Computed values

LDA+U predicts that ZnNi<sub>5</sub>V<sub>4</sub>O<sub>16</sub> (C2/m) (remark: doubtful: it includes the strain energy of another functional's geometry) has a ΔE<sub>mix</sub> vs. Cmce Zn<sub>3</sub>V<sub>2</sub>O<sub>8</sub> and Cmce Ni<sub>3</sub>V<sub>2</sub>O<sub>8</sub> of 0.867 meV atom⁻¹.